Simulation summary

## InGaZnO4 in P2/m, W on In's site next to a vacancy of Zn, Ga and Zn ordered in rows, charge +2, spin 1/2, on the In site with 6 O at a mean 2.19 Å, about C1 symmetry, nucleus: O with 1 Ga at 1.87 Å and 1 Zn at 2.00 Å, with the most spin
HSE06 results
remark: not fully relaxed
isotropic hyperfine parameter a for ¹⁷O: -45.3 MHz
oxygen-17 anisotropic hyperfine constant b, defined by A∥ = a + 2b: -128 MHz
¹⁷O quadrupole coupling constant: -14.2 MHz
EFG asymmetry parameter η: 0.42
spin density integrated over the atom's Voronoi cell: 0.866 electrons
site-projected net spin of s character (PAW sphere): 0.012 electrons

## monoclinic O2Zr, Os-on-Zr substitution, net spin 1 μB at charge -3 and 0 μB at charge -4, in a metastable form at charge -3
HISS results
remark: one charge is never the lowest (negative U); such values missed their lab check
structural relaxation energy of the q = -3 state from the atomic positions of the q = -4 state: 0.99 eV
Huang-Rhys parameter for charge state -3, from the relaxed geometry of charge state -4: 23
effective phonon energy at charge -3, -3/-4 configuration coordinate: 36 meV
structural relaxation energy of the q = -4 state from the atomic positions of the q = -3 state: 0.98 eV
Huang-Rhys parameter for charge state -4, from the relaxed geometry of charge state -3: 22
effective phonon energy at charge -4, -3/-4 configuration coordinate: 38 meV

## gas-phase dissociative ionization e⁻ + PO(OMe)2 → P(OMe)2 + O⁺ + 2 e⁻
B2GP-PLYP-D3(BJ)//ωB97X-D3(BJ) results
remark: not checked against measurements
0 K thermochemical limit for the reaction: 18.99 eV

## gas-phase InCl(NH2)2 fragmenting into In(NH2)2 and atomic chlorine
ωB97M-V//ωB97X-D3(BJ) results
remark: not checked against measurements
bond dissociation energy (BDE) at 0 K: 4.09 eV

## Ge, substitutional Cr, charge -1, 3 unpaired electrons, no free-carrier scattering, 1e20 defects/cm³, 300 K, relaxation-time approximation
r2SCAN + T-matrix and Boltzmann transport results
remark: this method missed its lab check on dopants that give free carriers; leaves out scattering by the defect's spin or reorientation
frequency at which the cumulative κ_L reaches 50% of its total: 2.5 THz
phonon mean free path at 50% cumulative thermal conductivity: 72 nm

## wurtzite-phase AlN(0001) layer between two silver (111) contacts held at the same potential, 8 cation planes thick, fcc Ag strained to fit the film, abrupt single-domain model
TASK on r2SCAN+rVV10 geometries results
remark: not checked against measurements; the electrode is strained by up to 5.3%; an electrode reconstructed
out-of-plane internal field E_int in the film (positive if parallel to the polarization): -8.5 MV/cm

## PtTl2 in I4/mcm, r2SCAN structure
PBEsol + Boltzmann transport with a constant mean free path results
remark: the same calculation in r2SCAN missed its lab check
apparent carrier concentration from the magnitude of the mean Hall coefficient at 295 K: 1.68 ×10²² cm⁻³
μ_H/λ at 295 K (mean free path λ in nm): 2.33 cm² V⁻¹ s⁻¹

## bare Cu(111) slab, reaction Ru(EtCp)2 → C14H17Ru* + H* (by C-H scission; Ru(EtCp)2 = bis(ethylcyclopentadienyl)ruthenium) at a full inhibitor layer of hexafluoroacetylacetone (enol) (bound by Hhfac → C5HO2F6* + ½ H2; 2.7 per nm²), 1.48 nm² cell, gas at 10 Pa
transition-state theory on rev-vdW-DF2//r2SCAN+rVV10 results
remark: not checked against measurements; the inhibitors move aside, over an unknown barrier; with estimated vibrations
Arrhenius activation energy of the reaction from the adsorbed state at 250 °C: 1.43 eV
log10 k_fwd (k_fwd in s⁻¹, adsorbed reactant) at 250 °C: 0.1
common logarithm of the rate coefficient for the reverse process (per second) at 250 °C: 8.6
base-10 logarithm of the reactive sticking coefficient, 250 °C: -15.0

## AsGa, H in an interstitial position neighboring a B-on-Ga substitution, charge -1, atom: As with 3 Ga at 2.41 to 2.42 Å, 2.2 Å from the defect
PBEsol ΔSCF on r2SCAN geometries results
remark: such values missed their lab check; one k-point can split like atoms by about 0.3 eV
As 3d BE shift vs. pristine crystal: -0.84 eV

## Ag + Pt system (two neutral atoms in free space), lowest electronic state found, classical scattering by the repulsive part of the potential, Ag striking Pt at rest, by laboratory energy
scalar-relativistic r2SCAN results
remark: not checked against measurements
nuclear stopping cross section per target atom at a projectile energy of 155 eV: 385 eV Å²
nuclear stopping cross section per target atom at a projectile energy of 466 eV: 761 eV Å²
nuclear stopping cross section per target atom at a projectile energy of 1553 eV: 1480 eV Å²
nuclear stopping cross section per target atom at a projectile energy of 4659 eV: 2520 eV Å²

## bare TiN(100), reaction WF6 → WF5* + F*, 1.16 nm² cell
r2SCAN+rVV10 results
Bader charge of the reacting W atom at the transition state: 2.53 e
Bader charge of the reacting F atom at the transition state: -0.73 e

## polar orthorhombic (Pca21) ZrO2 with N on 3.12% of the anion sites and compensating vacancies on 1.56% of the O sites, stress-free, Zr32O61N2 cell, uniform polarization reversal with oxygen crossing the cation planes, through Pbcm
r2SCAN results
remark: the same calculation in r2SCAN+rVV10 missed its lab check; real films switch at far lower fields
intrinsic coercive field from the maximum slope of the switching path, forward: 16.0 MV/cm
homogeneous-switching coercive field from the path's steepest slope, backward: 15.1 MV/cm

## methylated amorphous SiO2 with 2.8 × 10¹⁴ Si-CH3/cm² and 1.4 × 10¹⁴ OH/cm² (SiOCH model), reaction O-[C5H15N2Si]* + Ru(EtCp)2 → O-Ru(EtCp)* + [C5H15N2Si]EtCp (Ru(EtCp)2 = bis(ethylcyclopentadienyl)ruthenium) at a full inhibitor layer of tris(dimethylamino)(methyl)silane (bound by SiMe(NMe2)3 + H* → SiC5H15N2* + C2H7N; 0.7 per nm²), 1.45 nm² cell, gas at 10 Pa
transition-state theory on rev-vdW-DF2//r2SCAN+rVV10 results
remark: not checked against measurements; from a constrained structure, not a true saddle; one patch of a glass that a learned potential made; the slab may have a lower form; with estimated vibrations
log10 k_fwd (k_fwd in s⁻¹, adsorbed reactant) at 250 °C: -26.3

## the reaction SiHF3* → SiHF2* + F* on Rh(211)
rev-vdW-DF2 results
remark: this method missed its lab check; it probably has a faster way to split; DFT didn't follow the whole path
transition-state energy relative to the adsorbed reactant: 0.63 eV
transition-state energy referenced to the vapor-phase reactant: 0.41 eV

## non-crystalline Al2O3 with 7.2 surface OH groups per square nanometer, reaction O-H* + AlMe2(OiPr) → O-AlMe2* + iPrOH (AlMe2(OiPr) = isopropoxodimethylaluminium) at a full inhibitor layer of acetic acid (bound by AcOH + OH* → C2H3O2* + H2O; 5.4 per nm²), less one molecule per cell,, 1.11 nm² cell, gas at 10 Pa
transition-state theory on HSE06-D3(BJ)//r2SCAN+rVV10 results
remark: not checked against measurements; one patch of a glass that a learned potential made; the reference layer relaxed to a lower form; the slab has a lower form; with estimated vibrations
log10(net TOF / s⁻¹) at 150 °C, without competing reactions: -7.0
log10(net TOF / s⁻¹) at 250 °C, without competing reactions: -5.2
log10(net TOF / s⁻¹) at 350 °C, without competing reactions: -5.0

## polar orthorhombic (Pca21) Hf0.5Zr0.5O2, (111) film at -1% biaxial strain, one quasi-random Hf16Zr16O64 cell, uniform polarization reversal with oxygen crossing the cation planes, through Pbcm
r2SCAN results
remark: the same calculation in r2SCAN+rVV10 missed its lab check; real films switch at far lower fields
intrinsic coercive field from the maximum slope of the switching path, forward: 16.2 MV/cm
homogeneous-switching coercive field from the path's steepest slope, backward: 16.3 MV/cm